Calculated properties

* V_O defect in the interface region of a-SiO2 on a-InGaZnO4, interface model 2, 1.8 Å into the amorphous SiO2 from interface 1, total charge 0, reaction: Si-Si + H2O → Si-OH + H-Si: RPBE (remark: one path at one site in one model; the bonds that change differ from those named; may include a change elsewhere in the stack; not checked against measurements) energy of the reaction-path starting point relative to the neutral site and H2O at infinite separation 0.21 eV, final-state energy relative to the isolated neutral site and gas-phase H2O -1.20 eV